crystal  space group  case  method  result
Ba3Mg3AsP2H3  R3, No. 146  -  DFT (PBEsol)  theoretical min. direct gap 1.917 eV
La2Zn2I  P-6m2, No. 187  -  DFT (PBEsol)  bulk elastic modulus 52 GPa
MgCo6P4  P-6m2  -  PBEsol+DMFT  max. long-lived d moment (PM state) 0.163 μB; max. d-shell μ_inst 1.369 μB; quasiparticle mass enhancement 1.359
Au3TaS3Te  R3m, No. 160  -  HSE06 hybrid DFT  theoretical min. direct gap 2.225 eV
Cu3Au-type NbIr3  -  -  DFT-LDA  D(E) averaged from about 0.2 eV below to about 0.2 eV above EF 0.395 states/eV per atom; average band velocity magnitude at EF 6.216 10⁵ m/s
ZrSiC2  P3m1, No. 156  P = 5 GPa  r2SCAN meta-GGA  theoretical E_gap 1.1 eV
TaSnSSe3  P3m1  -  HSE12s  D(E) averaged from about 0.2 eV below to about 0.2 eV above EF 0.450 states/eV per atom
SnTeH2  R-3m, No. 166  -  rev-vdW-DF2  cell volume per atom 18 Å3/atom
Pt4Ni  C2/m, No. 12  -  EAM (force field)  cell volume per atom 14 Å3/atom
YSc2AlN4  Pm  -  DFT (PBEsol)  cell volume per atom 13 Å3/atom
Au3In2Sn  R32, No. 155  -  HSEsol+SOC  D(E) averaged from about 0.2 eV below to about 0.2 eV above EF 0.356 states/eV per atom
K2Mg3PbP4  C222, No. 21  -  HSE06 hybrid DFT  theoretical min. direct gap 1.346 eV